First-principles data

- Mg2Pd3Sn3 in P63/mcm, Cd substituting for Mg, 1 in 8: HSEsol N(E) within ~0.4 eV of EF 0.268 states/eV per atom
- Hf3Rh2In3 in P31m: HSEsol N(E) within ~0.4 eV of EF 0.330 states/eV per atom
- Ba2Ag in P-3m1: HSE06 N(E) within ~0.4 eV of EF 0.913 states/eV per atom
- Pd3Ag2Sb in P2/m: optB88-vdW N(E) within ~0.4 eV of EF 0.388 states/eV per atom